Simulation summary

## (11-20) BaNiCu2 surface (R-3m), thickness t = 8.3 Å
r2SCAN results
calculated E_gap: 0.00 eV